DFT results

| Crystal | Symmetry | System | Functional | Remark | γ_surf [J/m^2] |
|---|---|---|---|---|---|
| BaAl2I8 | P-4n2, no. 118 | (212) surface plane | r²SCAN | perhaps lowered by a distortion | 0.1 |